Computed values

Crystal & Symmetry & Theory & Remark & CBM effective mass [mₑ] \\
\hline
Li2SnMg2Te4 & C2/m & r2SCAN & doubtful & 0.60 \\